Computed values

| Crystal | Space group | Case | Method | Remark | Isotropic ²⁷Al HFCC [MHz] | b(²⁷Al) = (A∥ − A_iso)/2 [MHz] |
|---|---|---|---|---|---|---|
| wurtzite AlN | P63mc | Be on Al's site next to a vacancy of N, charge +1, spin 1/2, about Cs symmetry, nucleus: Al with 3 N at 1.82 to 1.83 Å, 3.45 Å from the atom with the most spin | HSE06 | the isotropic part lacks core polarization | 8.04 | 7.58 |